Calculated properties

At the r2SCAN level, Ta3VRu4 (Pmmm) shows a ρλ product along the least favorable axis of 24.0 ×10⁻¹⁶ Ω m².
At the r²SCAN+rVV10 level, CaAl2Se4 (I422) shows an E_form of -1.37 eV/atom.